Calculated properties

reaction HCl* + O* → OH* + Cl* on Al-terminated Ni2Al3(10-11) / optB88-vdW//rev-vdW-DF2 (remark: not checked against measurements) / reaction energy (each species adsorbed separately): -1.46 eV
Si-Si oxidation in SiHF2-SiH3 (Si cluster model) by aqueous H2O2 + HCl, 3 further explicit waters, etchant at 1 mol/L, its parts already together, multistep oxidation / r2SCAN-D4/SMD//B3LYP-D4 (remark: this method missed its lab check; in ωB97M-V/SMD it lies below a neighboring minimum, so is no barrier from that side) / Gibbs energy of the first transition state relative to the separated reactants (Si-O forms and H transfer, 25 °C): 31.6 kJ/mol
zincblende AsGa in F-43m, oxygen-on-arsenic substitution next to a gallium-on-arsenic antisite defect (OAs–GaAs), charge 0, spin 1/2, about C1 symmetry, nucleus: Ga with 3 As at 2.44 to 2.49 Å and 1 Ga at 2.50 Å, 2.5 Å from the atom with the most spin / r2SCAN on HSE06 geometries (remark: the isotropic part lacks core polarization; in a test radical the isotropic part was over 25% off the all-electron value) / isotropic ⁶⁹Ga hyperfine coupling a: 408 MHz / axial ⁶⁹Ga hyperfine coupling b (A∥ = a + 2b): 58.0 MHz
a-InGaZnO4 cooled at a rate of 3 × 10¹² K/s, Ga atom (bonded to 5 O; 3.37 Å from the defect) at an O vacancy with one H 2.2 Å away (charge -1; as H on metal; the missing O was bonded to 1 In, 1 Ga and 2 Zn; the metals nearest to the vacant site are Ga at 1.7 Å, Zn at 1.8 Å, Zn at 2.3 Å, In at 2.4 Å and Zn at 2.9 Å) / HSE06 on r2SCAN geometries (remark: such values missed their lab check; a learned potential made the glass; metals trap two of the electrons, and in HSE06 such forms are almost never as stable as charge +1) / quadrupole coupling C_Q of ⁷¹Ga: -5.4 MHz
shorted ferroelectric capacitor with P4mm PbZr0.5Ti0.5O3(001) meeting the terminal Rh plane of RhAl(001) at both interfaces, 16 cation planes thick, ending in (Zr,Ti)O2 below and PbO above, ordered alloy, CsCl-type RhAl strained to fit the film, abrupt single-domain model, polarized toward the top interface, at the interface that the polarization points toward / r2SCAN+rVV10 (remark: not checked against measurements; the electrode is strained by up to 5.2%) / areal density of contacts from the film's Pb to the electrode's Rh: 6.3 per nm² / shortest length of contacts from the film's Pb to the electrode's Rh: 2.62 Å / mean length of contacts from the film's Pb to the electrode's Rh: 2.62 Å
aqueous cleavage of the Si-N bond of Si(OSi(OH)3)(OH)2-NHSiH3 (a cluster model of nitride with silica on it) by two HF, 3 further explicit waters, etchant at 1 mol/L, its parts already together, associative path / r2SCAN-D4/SMD//B3LYP-D4 (remark: this method missed its lab check; the change with temperature is unreliable; ωB97M-V's Si-N barriers are far below those from measured etch rates) / log10 of the Eyring rate per bond in s⁻¹ (80 °C, 1 mol/L of preassociated etchant): 7.2
a shorted capacitor of polar (Pca21) Hf0.5Zr0.5O2 (001) between Ti-ended TiN(111) electrodes, 8 cation planes thick, ordered alloy, rock-salt TiN strained to fit the film, abrupt single-domain model, polarization counted from cubic fluorite, with 1/2 N added for each outermost cation at its top interface, polarized away from the top interface / TASK on r2SCAN+rVV10 geometries (remark: the same calculation in HSE06 missed its lab check; the film became distorted at an interface) / electron barrier (interface that the polarization points toward): 0.50 eV
reaction Ti(CH3)2Cp2* → Ti(CH3)2(Cp)* + (Cp)* on Si-terminated C54-TiSi2(111) precovered with 8.8 Cl per nm², 1.82 nm² cell / RPBE//rev-vdW-DF2 (remark: the surface itself rearranges; the layer rearranges into a lower form than its reference; the barrier may be far too high, as the path may not begin at the reactant's lowest pose; counts from the reactant's rearranged layer; the top may be too high, as its layer is in a higher form than the reactant's; may include a further rebuilding of the surface; a lower path may have been missed; only an estimate, as no saddle converged; the reactant is unbound in this method, so this means little) / activation barrier from the adsorbed reactant: 2.43 eV
amorphous ternary oxide containing indium and gallium in a mole ratio of 2 to 1, Ga atom (bonded to 5 O; 2.95 Å from the defect) at interstitial H (charge -1; as a hydroxyl; nearest metals In at 2.4 Å, In at 2.5 Å, In at 2.5 Å, In at 2.6 Å and Ga at 3.0 Å) / r2SCAN meta-GGA (remark: such values missed their lab check; a learned potential made the glass; metals trap two of the electrons, and in HSE06 such forms are almost never as stable as charge +1; includes a lasting rearrangement of the glass) / quadrupole coupling C_Q of ⁷¹Ga: 11.3 MHz / field-gradient asymmetry η: 0.58
O vacancy near the interface of a-SiO2 on ML MoS2, 5.5 Å into the amorphous SiO2 from interface 2, at a site bonded to 2 Si / TASK (remark: one site in one model; not converged with the cell's size; the same calculation in HSE06 missed its lab check) / effective correlation energy U (charge +1): -1.53 eV
the reaction Cu(hfac)(cod)* → Cu(CF3C(O)CC(CF3)O)(cod)* + H* on Al-terminated θ-CuAl2(001) precovered with 1.6 CH3CH(CH2)CH3 per nm², 1.83 nm² cell, cod: 1,5-cyclooctadiene, hfac: hexafluoroacetylacetonate / harmonic transition-state theory on rev-vdW-DF2 (remark: this method missed its lab check on clean surfaces' barriers; the surface itself rearranges; an adsorbed state may be short-lived; it may split as it lands; the layer has a lower arrangement that the search missed; the layer rearranges into a lower form than its reference; may be too fast, as any rise to the separated fragments isn't counted) / log10 of the forward rate constant in s⁻¹ (200 °C): -7.0 / log10 of the forward rate constant in s⁻¹ (300 °C): -3.4 / log10 of the forward rate constant in s⁻¹ (400 °C): -0.8
amorphous ternary oxide containing indium and zinc in a mole ratio of 2 to 1, In atom (bonded to 5 O and 1 H; to 6 O without the defect; 1.97 Å from the defect) at an O vacancy holding one H (charge +1; as H on metal; the missing O was bonded to 3 In and 1 Zn; nearest metals Zn at 2.0 Å, In at 2.1 Å, In at 2.2 Å, In at 2.8 Å and In at 3.5 Å) / LAK on r2SCAN geometries (remark: such values missed their lab check, which had only other elements; a learned potential made the glass) / quadrupole coupling C_Q of ¹¹⁵In: 71 MHz
wurtzite GaN in P63mc, boron-on-gallium substitution next to an arsenic-on-nitrogen substitution (BGa–AsN), charge +1, spin 1/2, about Cs symmetry, nucleus: Ga with 4 N at 1.95 to 2.10 Å, 3.12 Å from the atom with the most spin / DD-PBE0 on HSE06 geometries (remark: the isotropic part lacks core polarization) / isotropic ⁶⁹Ga hyperfine coupling a: -18.7 MHz / axial ⁶⁹Ga hyperfine coupling b (A∥ = a + 2b): 1.74 MHz
one Si atom on free-standing monolayer 1H-MoS2 lacking two S atoms, one from each face and as near each other as possible / transition-state theory on RPBE-D3(0) on r2SCAN+rVV10 geometries (remark: not checked against measurements; bonds of the sheet break open; only between two bound sites, not for getting free; assumes that the spin changes freely; rough, by a factor of ten or more; no tunnelling) / log10 of the rate of crossing the barrier through the sheet in s⁻¹ (from where it lands, 25 °C): -31.9 / log10 of the rate of crossing the barrier through the sheet in s⁻¹ (from where it lands, 400 °C): -7.0
reconstructed hydroxylated tetragonal SrTiO3(001) with SrO termination, μ2-OH bridging two Sr plus lattice OH, after adsorption of 6.6 HCl/nm², removal of one surface atom as SrCl2(g), 1.21 nm² cell / HSE06//r2SCAN+rVV10 (remark: not checked against measurements; a rebuilt layer, which a real surface needn't reach; an upper bound) / removal energy (at the easiest site found, with any ligands taken from the surface): 3.46 eV
Al3Sc in Pm-3m, randomly placed Hf atoms on Sc sites, 2.9 per 100 lattice sites, or 12% of the Sc sites / DFT (PBEsol) / typical distance from Hf to the nearest Hf: 5.12 Å / typical distance from Hf to the nearest Sc: 4.06 Å / typical distance from Hf to the nearest Al: 2.87 Å / typical distance from Sc to the nearest Sc: 4.07 Å / typical distance from Sc to the nearest Al: 2.87 Å / typical distance from Al to the nearest Al: 2.88 Å
amorphous ternary oxide containing indium and zinc in a mole ratio of 1 to 5, O atom (bonded to 1 In and 3 Zn; 3.04 Å from the defect) at interstitial H (charge -1; as a hydroxyl; nearest metals Zn at 2.4 Å, Zn at 2.4 Å, Zn at 2.5 Å, Zn at 2.6 Å and Zn at 2.6 Å) / r2SCAN meta-GGA (remark: not checked against measurements; a learned potential made the glass; it may ionize in a larger cell; metals trap two of the electrons, and in HSE06 such forms are almost never as stable as charge +1; includes a lasting rearrangement of the glass; without the cell's charged background, about 0.2 eV higher per unit of positive charge; with the core hole its sign may differ) / initial-state O 1s binding-energy shift (relative to its element's mean in the defect-free film): 0.51 eV / initial-state O 1s binding-energy shift (relative to the same atom without the defect): 0.04 eV
3C-CSi in F-43m, chromium-on-silicon substitution (CrSi), net spin 1 μB at charge +1 and 2 μB at charge 0 / r2SCAN meta-GGA / mass-weighted displacement ΔQ between the charge states (+1/0): 0.52 amu^½ Å / largest displacement of an atom between the charge states (+1/0): 0.05 Å
Si–N scission of a water-solvated silicon nitride cluster (Si(NH2)3-NHSiF3) by HF in combination with the H3O⁺ cation, 3 further explicit waters, etchant at 1 mol/L, its parts already together, associative path / ωB97M-V/C-PCM//B3LYP-D4 (remark: this method missed its lab check; in ωB97M-V/SMD it lies below a neighboring minimum, so is no barrier from that side) / Gibbs energy of the second transition state relative to the separated reactants (2 H transfers, 25 °C): -67.7 kJ/mol
Si–N bond cleavage in Si(NH2)2(OH)-N(SiH3)2 (a silicon nitride cluster model) by HF2⁻ with NH4⁺ in aqueous solution, 3 further explicit waters, etchant at 1 mol/L, its parts already together, associative path / PBE0-D3(BJ)/SMD//B3LYP-D4 (remark: this method missed its lab check) / Gibbs energy of the reactant complex relative to the separated reactants (25 °C): -1.1 kJ/mol / Gibbs energy of the first transition state relative to the separated reactants (Si-F forms, 25 °C): 30.7 kJ/mol / Gibbs energy of the first intermediate relative to the separated reactants (adduct, 25 °C): -20.0 kJ/mol / Gibbs energy of the second transition state relative to the separated reactants (2 H transfers, 25 °C): 14.5 kJ/mol / Gibbs energy of the second intermediate relative to the separated reactants (adduct, 25 °C): -22.7 kJ/mol / Gibbs energy of the third transition state relative to the separated reactants (Si-F forms, 25 °C): 20.5 kJ/mol
the reaction cyclo[CCHCH(O)CHCH]* → CHCCHCHCHO* on Pt(111) / harmonic transition-state theory on RPBE//rev-vdW-DF2 / log10 of the forward rate constant in s⁻¹ (200 °C): 6.0 / log10 of the forward rate constant in s⁻¹ (300 °C): 7.4 / log10 of the forward rate constant in s⁻¹ (400 °C): 8.4 / log10 of the backward rate constant in s⁻¹ (300 °C): 1.2
P substituting for Al at the coincidence interface of Al-terminated θ-CuAl2(001) with Ti(0001), substituting for Al 0.4 Å from the interface plane, one solute atom per 1.08 nm², matched at 3:15 surface cells, rotated by 15°, Ti strained by 0.1% and -3.6% / r2SCAN meta-GGA (remark: not checked against measurements; an idealized interface, with no sites tried inside the Ti; the partner has distorted; may depend strongly on the coverage; the host has moments that may be an artifact; the interface was relaxed in a higher electronic state) / segregation energy from a substitutional site in bulk CuAl2 (negative if bound): -1.22 eV
o-HfO2 in Pca21, titanium-on-hafnium substitution next to a fluorine-on-oxygen substitution (TiHf–FO), charge +2, spin 1/2, on the O site with 3 Hf at a mean 2.10 Å, about C1 symmetry, nucleus: O with 3 Hf at 2.01 to 2.20 Å, 4.98 Å from the atom with the most spin / r2SCAN on HSE06 geometries (remark: the electron may be partly the host's own; in a test radical the isotropic part was over 25% off the all-electron value) / isotropic ¹⁷O hyperfine coupling a: -4.38 MHz / axial ¹⁷O hyperfine coupling b (A∥ = a + 2b): -3.82 MHz
bare (-111) surface of monoclinic ZrO2, surface O atom (bonded to 2 Zr, and to Si of the adsorbate; 0.1 Å above the adsorbate-free surface's top heavy atom) beside intact adsorbed Si2Cl6, coverage 0.75 per nm² / r2SCAN+rVV10 (remark: at best metastable, as a reacted form is lower) / shortest bond length O-Zr: 2.16 Å / longest bond length O-Zr: 2.25 Å / bond length O-Si (to the adsorbate): 1.68 Å
perfect face-centred cubic Cu, pulled normal to (221) at 0 K with the lateral lattice held and no shear, in its smallest cell, which allows no slip / RPBE (remark: not checked against measurements) / ideal tensile strength (the highest normal stress): 17.5 GPa
lanthanum diffusing through bulk rhodium / r2SCAN meta-GGA (remark: this method missed its lab check) / migration barrier of the pair of substitutional La and a vacancy on Rh sites: 2.06 eV
loss of one O atom from adsorbed HCHO to the Ir(111) surface, leaving CH2* and O*, at a chlorine precoverage of 7.8 atoms per nm², 1.03 nm² cell / r2SCAN+rVV10//rev-vdW-DF2 (remark: not checked against measurements; the layer rearranges into a higher form than its reference, and a lower one may exist; an adsorbed state may be short-lived; the search may have missed a lower arrangement of the layer) / reaction energy (each species adsorbed separately): 0.74 eV
polar orthorhombic (Pca21) Hf0.5Zr0.5O2 with Zn on 3.12% of the cation sites and compensating vacancies on 1.56% of the O sites, clamped to the polar phase's (001) plane at 0% biaxial strain, in its own lowest orientation, one quasi-random Zr16Hf15ZnO63 cell / HSE06 on r2SCAN+rVV10 geometries (remark: not checked against measurements) / highest filled level relative to the polar Pca21 film's (aligned at the anions): 0.00 eV / lowest empty level relative to the polar Pca21 film's (aligned at the anions): 0.00 eV
HfF4(100), reaction Hf(dmae)* + F* + Hdmae(g) → Hf(dmae)2* + HF(g) (dmae = 2-dimethylaminoethoxide) at a top Hf atom (originally bonded to 6 F), 1.52 nm² cell / r2SCAN+rVV10 (remark: not checked against measurements; a state may be metastable) / reaction energy of the ligand's uptake: 0.13 eV
alpha-Al2O3 in R-3c, zirconium-on-aluminum substitution next to a zinc-on-aluminum substitution (ZrAl–ZnAl), charge -1, spin 1/2, about C1 symmetry, nucleus: Al with 6 O at 1.81 to 2.00 Å, 3.29 Å from the atom with the most spin / DD-PBE0 on HSE06 geometries (remark: the isotropic part lacks core polarization) / isotropic ²⁷Al hyperfine coupling a: 15.2 MHz / axial ²⁷Al hyperfine coupling b (A∥ = a + 2b): 0.79 MHz
reaction Al(iPr-amd)* → Al* + iPr-amd* on Al/Cu-terminated η2-CuAl(001) (axes b < c < a), iPr-amd: N,N'-diisopropylacetamidinate / r2SCAN+rVV10//rev-vdW-DF2 (remark: the same calculation in rev-vdW-DF2 missed its lab check) / activation barrier from the adsorbed reactant: 0.80 eV
aluminum vacancy (V_Al) in the vicinity of the Al2O3/Al0.25Ga0.75N(0001) interface, 4.1 Å into the Al0.25Ga0.75N from interface 2, the N face, (000-1), of Al0.25Ga0.75N against Al2O3, at a site bonded to 4 N / HSE06 hybrid DFT (remark: one site in one model; the defect moves or rebonds away from this site) / net spin moment (charge state +4): 1 μB / shortest distance across the vacancy, N-N (charge state +4): 1.27 Å / largest Hirshfeld spin of one atom, on N (charge state +4): 0.77 μB